{"formula": "CaAl₂Bi₂", "sg": "R3̄m, no. 166", "xc": "WC", "volume [Å³ per atom]": 30.3}
{"formula": "AuAg", "sg": "P-3m1", "xc": "DFT (r2SCAN)", "volume [Å³ per atom]": 17.4}